Simulation summary

At the ωB97M-V//r2SCAN+rVV10 level, the reaction Al(acac)* + F* + Hacac(g) → Al(acac)2* + HF(g) at a top Al atom (originally bonded to 5 F) on α-AlF₃, (112̄0) surface (in-plane supercell area: 1.39 nm2) (remark: not checked against measurements; a state may be metastable) shows a reaction energy of the ligand's uptake of -0.47 eV. According to RPBE//r2SCAN+rVV10, the reaction AlH* + F* + SiH4(g) → AlH2* + SiH3F(g) at a top Al atom (originally bonded to 3 F and 3 O) on (0001) surface of fluorinated α-Al₂O₃, 10.2 F atoms/nm² (reconstructed surface, 1.37 nm² cell) (remark: not checked against measurements; a state may be metastable; the starting site has a lower form; the surface has many rebuilt forms, and lower ones may exist) has a reaction energy of the ligand's uptake of 1.12 eV. According to rev-vdW-DF2//r2SCAN+rVV10, the reaction Hf(OiPr)2* + iPrOH(g) → Hf(OiPr)3* + H* (on O) at a top Hf atom (originally bonded to 6 O) on pristine monoclinic HfO₂(1̄11) (in-plane supercell area: 1.31 nm2) (remark: not checked against measurements; a state may be metastable; crowded by its periodic images) has a reaction energy of the ligand's uptake of -0.40 eV.